DFT results

formula	symmetry	method	remark	result	lab value
sphalerite ZnTe	-	DFT (r2SCAN)	-	bulk modulus 50 GPa	bulk modulus 51 GPa (zincblende)
PtW on amorphous SiO2	-	DFT (r2SCAN)	a learned potential made the glass	effective work function 4.70 eV; work function of the parted electrode 4.85 eV; unrelaxed work of separation 0.647 J/m²	-
cubic Rh2P (100) deposited on cubic InAs (100)	-	r2SCAN+rVV10	this method failed a lab check: work of separation	work of separation 3.22 J/m²	-
Os2PrSi2	I4/mmm	DFT (r2SCAN)	-	formation energy -0.74 eV per atom	-
HfSc4N5	Immm	DFT (r2SCAN)	-	work of adhesion to Cu(111) by r2SCAN 1.24 J/m²; energy of the interface with Cu(111) by r2SCAN 1.80 J/m²; wetting ratio with Cu(111) by r2SCAN 0.40	-
LiTaO3 (10−10)–Cr (110) interface	-	r2SCAN+rVV10	this method failed a lab check: a work of adhesion's change between two substrates	work of separation 1.88 J/m²; work of adhesion (at most twice the metal's surface energy) 1.88 J/m²; contact angle 114 degrees	-
1L-SbI3/1L-BiTeBr	-	HSE06 with r2SCAN's spin-orbit shift	-	theoretical upper sheet's gap 2.42 eV	-
monoclinic ZrTe3 (001) deposited on cubic ZnAl2O4 (110)	-	r2SCAN+rVV10 with HSE06 band edges	this method failed a lab check: a barrier's change between two metals on one substrate	electron barrier 3.08 eV; hole barrier 2.96 eV	-